Computed values

## OH-terminated α-cristobalite SiO2(101) bearing 4.9 single Si–OH groups per square nanometer, C atom (in C4H10BO2; bonded to 2 H, O and C; one of 2 alike) of the adsorbed product of the step O-H* + B(OEt)3 → O-B(OEt)2* + EtOH, coverage 0.61 per nm²
r2SCAN ΔSCF on r2SCAN+rVV10 geometries results
remark: its lab check passed, but had no case like this; the product may have lower forms
C 1s core-level binding energy (CLBE, from the surface's pre-adsorption vacuum level, aligned to one measured peak): 291.92 eV

## hydroxylated (0001) surface of α-Al2O3 with a bridging OH density of 15.3 nm⁻², C atom (in C9H24N3Zr; bonded to 3 H and C; one of 3 alike) of the adsorbed product of the step O-H* + Zr(NEtMe)4 → O-Zr(NEtMe)3* + HNEtMe, coverage 0.73 per nm²
HSE06 ΔSCF on r2SCAN+rVV10 geometries results
remark: its lab check passed, but had no case like this; the product may have lower forms
C 1s core-level binding energy (CLBE, from the surface's pre-adsorption vacuum level, aligned to one measured peak): 288.74 eV

## bare (0001)-oriented β-Si3N4 surface, C atom (in C5HF6O2; bonded to 3 F and C; one of 2 alike) of reacted hexafluoroacetylacetone (enol) (split into C5HF6O2 (on N and Si) and H (on N)), coverage 0.67 per nm²
HSE06 ΔSCF on r2SCAN+rVV10 geometries results
remark: its lab check passed, but had no case like this; the surface is metastable, as it has a lower form; other products may be lower
C 1s core-level binding energy (CLBE, from the surface's pre-adsorption vacuum level, aligned to one measured peak): 297.36 eV

## clean (-111) face of HfO2 in the monoclinic phase, C atom (in C9H17N2Zr; bonded to H, 2 C and Zr; one of 5 alike) of the adsorbed product of the step ZrCp(NMe2)3 → Zr(C5H5)(NMe2)2* + NMe2*, coverage 0.76 per nm²
PBEsol ΔSCF on r2SCAN+rVV10 geometries results
remark: its lab check passed, but had no case like this; the product may have lower forms
C 1s core-level binding energy (CLBE, from the surface's pre-adsorption vacuum level, aligned to one measured peak): 290.24 eV